Q: What does DFT (LDA) give for the trigonal CsLiHgF<sub>6</sub> (11-20) surface in P312 (thickness t = 5.5 Å) (remark: doubtful: it includes the strain energy of another functional's geometry)?
A: The γ<sub>surf</sub> is 0.33 J m-2.

Q: What does revTPSS give for a neutral Y-on-Ca antisite in CaY2Al9 in R-3m (48-atom cell)?
A: The N(E) within ~0.4 eV of E<sub>F</sub> is 0.469 states/eV per atom.

Q: What does PBEsol+SOC give for rhombohedral La<sub>2</sub>PuB<sub>6</sub>C<sub>3</sub> in R-3m (remark: not the ground state)?
A: The magnetization M is 0.36 μB per atom.

Task: estimate the r2SCAN+SOC result for Se at the B position in tetragonal Sc<sub>2</sub>TiRh<sub>5</sub>B<sub>2</sub> in P4/mbm (1/8 substitution).
Answer: energy of substitution 1.77 eV

Q: What does evGW0@r2SCAN give for Si3GeS4 in C2?
A: The computed band gap is 1.22 eV.

Q: What does DFT-r2SCAN give for neutral antisite Sn on the Ni sublattice in cubic Y<sub>12</sub>Ni<sub>6</sub>Sn in Im-3 (periodic cell with 38 atoms)?
A: The mean outward relaxation of the nearest neighbours around the defect is 0.165 Å and the maximum atomic displacement in the host lattice is 0.359 Å.

Task: estimate the DFT-r2SCAN result for the (10-10) surface of Ba2YS3 in P-3m1 (14.4 Å film).
Answer: γ<sub>surf</sub> 0.74 J m-2

Q: What does DFT-HSE06 give for orthorhombic Hf<sub>2</sub>N<sub>2</sub>Se in Immm?
A: The computed band gap is 2.94 eV.

Q: What does DFT-PBEsol give for Si at the Zn position in chalcopyrite zinc germanium diarsenide (1/16 substitution) (remark: doubtful)?
A: The energy of substitution is 1.42 eV.

Q: What does MACE-MPA-0 (machine-learned potential) give for the tetragonal protactinium(IV) chloride (001) surface in I4<sub>1</sub>/amd (thickness t = 7.5 Å)?
A: The γ<sub>surf</sub> is 0.07 J m-2.

Task: estimate the DFT-r2SCAN result for trigonal Ti<sub>3</sub>TaIn<sub>2</sub>C<sub>2</sub> in P3m1.
Answer: volume 15.1 Å³/atom

Task: estimate the DFT-r2SCAN result for a 2D form of In<sub>4</sub>Se<sub>3</sub>S (remark: doubtful).
Answer: conduction band minimum below the vacuum level 4.34 eV

Q: What does MACE-MPA-0 (machine-learned potential) give for Mo substituting for Ta (12-fold site) in Ta3B4 in Immm (1 in 15)?
A: The energy of substitution is 1.19 eV.

Task: estimate the DFT-HSE06 result for the orthorhombic BaCaCdSb<sub>2</sub> (100) surface in Cmc2<sub>1</sub> (thickness t = 9.4 Å).
Answer: γ<sub>surf</sub> 0.68 J m-2

Task: estimate the DFT-HSE06 result for Ta5Co in C2/m.
Answer: computed band gap 0.00 eV

Q: What does MACE-MPA-0 (machine-learned potential) give for tetragonal LaRuCoB<sub>2</sub> in I-4m2?
A: The bulk modulus B is 98 GPa.